HfC, thin (001)-oriented layer, about 12 Å thick, with V for the outermost Hf by DFT (PBE) (remark: doubtful) → density of states within about 0.2 eV of the Fermi level 0.246 states/eV per atom
HfMoN2 (P-6m2), (11-20) slab, 3.6 Å film by DFT (r2SCAN) → density of states within about 0.2 eV of the Fermi level 0.567 states/eV per atom
PtCu3 (C2/m), (010) slab, 6.8 Å film by r²SCAN+rVV10 → density of states within about 0.2 eV of the Fermi level 0.367 states/eV per atom
CoMnP2 (Pmn2_1) by DFT (PBEsol) (remark: doubtful) → density of states within about 0.2 eV of the Fermi level 0.235 states/eV per atom